Within DFT-PBEsol, the (0001) YPt2Pd3 surface (R-3m) (d_slab = 7.0 Å) is found to have an E_surf of 1.63 J/m^2.
the (100) ZrIn3 surface (I4/mmm) (d_slab = 10.6 Å) was studied in CHGNet 0.3.0 (machine-learned potential), where its E_surf equals 0.46 J/m^2.
the (100) ScIrGa surface (Pnma) (d_slab = 12.6 Å) was studied in r²SCAN+rVV10 (remark: doubtful: it includes the strain energy of another functional's geometry), where its E_surf equals 1.81 J/m^2.
The (100) surface of CaLa2As2 (P4/mbm) (8.0 Å film) was studied in PET-OMat-S (machine-learned potential), where its E_surf equals 1.05 J/m^2.
The (11-20) surface of CrRu3 (P-6m2) (8.0 Å film) was studied in vdW-DF-cx (remark: doubtful: it includes the strain energy of another functional's geometry), where its E_surf equals 3.54 J/m^2.
the (11-20) V2NAs surface (P63/mmc) (d_slab = 4.6 Å) was studied in DFT-HSE06 (remark: doubtful: it includes the strain energy of another functional's geometry), where its E_surf equals 1.39 J/m^2.
the (001) Pd2B surface (Pnnm) (d_slab = 4.7 Å) was studied in r²SCAN+SOC, where its E_surf equals 2.04 J/m^2.
the (11-20) KBiTe2 surface (R-3m) (d_slab = 9.0 Å) was studied in HSE12 (remark: doubtful: it includes the strain energy of another functional's geometry), where its E_surf equals 0.23 J/m^2.
the (0001) KCaBr3 surface (R-3) (d_slab = 14.3 Å) was studied in PET-OMat-S+D3(BJ) (machine-learned potential), where its E_surf equals 0.17 J/m^2.
Within r²SCAN+SOC, the (110) monoclinic Pt3Si surface (d_slab = 13.6 Å) (remark: doubtful: it includes the strain energy of another functional's geometry) is found to have an E_surf of 1.52 J/m^2.
the (11-20) PbSn2Se2Te surface (P3m1) (d_slab = 4.3 Å) was studied in PET-OMat-S (machine-learned potential), where its E_surf equals 0.14 J/m^2.
Within DFT-r2SCAN, the (110) surface of Cs2Pt2NiSe4 (Fmmm) (11.3 Å film) is found to have an E_surf of 0.81 J/m^2.
the (100) BaMg2AuAg surface (I4mm) (d_slab = 6.7 Å) was studied in HSEsol (remark: doubtful: it includes the strain energy of another functional's geometry), where its E_surf equals 0.72 J/m^2.
the (100) Mg2AuGaSe4 surface (I-42m) (d_slab = 8.9 Å) was studied in DFT-HSE06, where its E_surf equals 0.58 J/m^2.
Within DFT-HSE06, the (11-20) LuSF surface (R-3m) (d_slab = 7.8 Å) is found to have an E_surf of 0.72 J/m^2.
Within MS-B86bl, the (110) CsKSiH6 surface (F-43m) (d_slab = 11.4 Å) (remark: doubtful: it includes the strain energy of another functional's geometry) is found to have an E_surf of 0.10 J/m^2.
Within SG4, the (010) Sc6SeS5 surface (C2/m) (d_slab = 5.5 Å) (remark: doubtful: it includes the strain energy of another functional's geometry) is found to have an E_surf of 1.20 J/m^2.
Within DFT-PBEsol, the (100) Cs2CaCl2I2 surface (I4/mmm) (d_slab = 8.1 Å) is found to have an E_surf of 0.20 J/m^2.
The (100) surface of Pd6SnTe2 (I4mm) (4.0 Å film) was studied in HSE12s (remark: doubtful: it includes the strain energy of another functional's geometry), where its E_surf equals 0.86 J/m^2.
Within DFT-r2SCAN, the (11-20) BaLaZn2Si2 surface (P-3m1) (d_slab = 6.4 Å) is found to have an E_surf of 1.09 J/m^2.
the (110) Sc3RhNi2 surface (P4/mmm) (d_slab = 6.6 Å) was studied in DFT-HSE06 (remark: doubtful: it includes the strain energy of another functional's geometry), where its E_surf equals 1.52 J/m^2.
the (100) Pd8SnAs2 surface (P-1) (d_slab = 13.4 Å) was studied in r²SCAN+D3(BJ)-ATM, where its E_surf equals 1.43 J/m^2.
Within DFT-HSE06, the (311) NbRh3 surface (Pm-3m) (d_slab = 4.6 Å) (remark: doubtful: it includes the strain energy of another functional's geometry) is found to have an E_surf of 2.80 J/m^2.
Within EAM (force field), the (0001) surface of MoPt3Pd3 (P63/m) (11.2 Å film) is found to have an E_surf of 1.85 J/m^2.